Simulation summary

With r2SCAN+rVV10 shifted to the HSE06 gap, we obtain for Au2Rb6Br3Cl (No. 12) a photon energy at which the direct absorption coefficient reaches 1 μm⁻¹ of 3.91 eV, a calculated absorption threshold measured from the band-gap energy of 0.17 eV, a photon energy at which the direct absorption coefficient reaches 10 μm⁻¹ of 3.91 eV, a direct absorption coefficient at 589 nm of 0.00 per μm and an ideal solar cell efficiency η (thickness L = 0.5 μm, direct absorption) of 0.1 %.
Calculations on 6H-Ba4Sb2O9 with r2SCAN shifted to the HSE06 gap yield a photon energy at which the direct absorption coefficient reaches 1 μm⁻¹ of 5.21 eV, a calculated absorption threshold measured from the band-gap energy of 0.51 eV, a photon energy at which the direct absorption coefficient reaches 10 μm⁻¹ of 5.98 eV, a direct absorption coefficient at 589 nm of 0.00 per μm and an ideal solar cell efficiency η (thickness L = 0.5 μm, direct absorption) of 0.0 %.
With r2SCAN shifted to the HSE06 gap, we obtain for MgY6Si2Se14 (No. 143) a photon energy at which the direct absorption coefficient reaches 1 μm⁻¹ of 3.02 eV, a calculated absorption threshold measured from the band-gap energy of 0.28 eV, a photon energy at which the direct absorption coefficient reaches 10 μm⁻¹ of 3.38 eV, a direct absorption coefficient at 589 nm of 0.00 per μm and an ideal solar cell efficiency η (thickness L = 0.5 μm, direct absorption) of 4.3 %.
With r2SCAN+U+rVV10 shifted to the HSE06 gap, we obtain for CoOs2F12 (P-1) a photon energy at which the direct absorption coefficient reaches 1 μm⁻¹ of 3.42 eV, a calculated absorption threshold measured from the band-gap energy of 0.16 eV, a photon energy at which the direct absorption coefficient reaches 10 μm⁻¹ of 4.95 eV, a direct absorption coefficient at 589 nm of 0.00 per μm and an ideal solar cell efficiency η (thickness L = 0.5 μm, direct absorption) of 1.3 %.
Calculations on TaLi2N2F (No. 59) with r2SCAN shifted to the HSE06 gap yield a photon energy at which the direct absorption coefficient reaches 1 μm⁻¹ of 2.80 eV, a calculated absorption threshold measured from the band-gap energy of 0.04 eV, a photon energy at which the direct absorption coefficient reaches 10 μm⁻¹ of 3.76 eV, a direct absorption coefficient at 589 nm of 0.00 per μm and an ideal solar cell efficiency η (thickness L = 0.5 μm, direct absorption) of 6.9 %.
With r2SCAN shifted to the HSE06 gap, we obtain for YbCsP2O7 (No. 14) a photon energy at which the direct absorption coefficient reaches 1 μm⁻¹ of 4.95 eV, a calculated absorption threshold measured from the band-gap energy of 0.01 eV, a photon energy at which the direct absorption coefficient reaches 10 μm⁻¹ of 11.20 eV, a direct absorption coefficient at 589 nm of 0.00 per μm and an ideal solar cell efficiency η (thickness L = 0.5 μm, direct absorption) of 0.0 %.
Calculations on C5H3BrO2 (No. 33) with r2SCAN+rVV10 shifted to the HSE06 gap yield a photon energy at which the direct absorption coefficient reaches 1 μm⁻¹ of 3.87 eV, a calculated absorption threshold measured from the band-gap energy of 0.26 eV, a photon energy at which the direct absorption coefficient reaches 10 μm⁻¹ of 3.93 eV, a direct absorption coefficient at 589 nm of 0.00 per μm and an ideal solar cell efficiency η (thickness L = 0.5 μm, direct absorption) of 0.1 %.
With r2SCAN shifted to the HSE06 gap, we obtain for Li3GaB2O6 (No. 2) a photon energy at which the direct absorption coefficient reaches 1 μm⁻¹ of 6.63 eV, a calculated absorption threshold measured from the band-gap energy of 0.44 eV, a photon energy at which the direct absorption coefficient reaches 10 μm⁻¹ of 7.66 eV, a direct absorption coefficient at 589 nm of 0.00 per μm and an ideal solar cell efficiency η (thickness L = 0.5 μm, direct absorption) of 0.0 %.
Calculations on RbCaCO3F (No. 187) with r2SCAN shifted to the HSE06 gap yield a photon energy at which the direct absorption coefficient reaches 1 μm⁻¹ of 7.78 eV, a calculated absorption threshold measured from the band-gap energy of 1.63 eV, a photon energy at which the direct absorption coefficient reaches 10 μm⁻¹ of 8.65 eV, a direct absorption coefficient at 589 nm of 0.00 per μm and an ideal solar cell efficiency η (thickness L = 0.5 μm, direct absorption) of 0.0 %.
With r2SCAN shifted to the HSE06 gap, we obtain for LiV3O12Te2 (No. 2) a photon energy at which the direct absorption coefficient reaches 1 μm⁻¹ of 3.17 eV, a calculated absorption threshold measured from the band-gap energy of 0.06 eV, a photon energy at which the direct absorption coefficient reaches 10 μm⁻¹ of 3.28 eV, a direct absorption coefficient at 589 nm of 0.00 per μm and an ideal solar cell efficiency η (thickness L = 0.5 μm, direct absorption) of 3.0 %.
With r2SCAN shifted to the HSE06 gap, we obtain for Mn2OsC6N6 (No. 162) a photon energy at which the direct absorption coefficient reaches 1 μm⁻¹ of 4.63 eV, a calculated absorption threshold measured from the band-gap energy of 0.40 eV, a photon energy at which the direct absorption coefficient reaches 10 μm⁻¹ of 4.71 eV, a direct absorption coefficient at 589 nm of 0.00 per μm and an ideal solar cell efficiency η (thickness L = 0.5 μm, direct absorption) of 0.0 %.
With r2SCAN+rVV10 shifted to the HSE06 gap, we obtain for MgRaS2 (No. 59) a photon energy at which the direct absorption coefficient reaches 1 μm⁻¹ of 3.98 eV, a calculated absorption threshold measured from the band-gap energy of 0.56 eV, a photon energy at which the direct absorption coefficient reaches 10 μm⁻¹ of 4.54 eV, a direct absorption coefficient at 589 nm of 0.00 per μm and an ideal solar cell efficiency η (thickness L = 0.5 μm, direct absorption) of 0.2 %.